Compound  Space group  Case  Method  Remark  Result
cubic dysprosium(III) oxide  -  interstitial copper  r2SCAN meta-GGA  the spin is unsure; a lower state may be missing; this charge state isn't settled; 4f moments left out  local magnetic moment on the Cu atom in charge state +3, within its PAW sphere 0.73 μB; local magnetic moment on the Cu atom in charge state +2, within its PAW sphere 0.53 μB
monoclinic hafnium dioxide  P2₁/c, no. 14  copper dopant on a hafnium site  r2SCAN meta-GGA  the spin is unsure  local magnetic moment on the Cu atom in charge state -2, within its PAW sphere 0.65 μB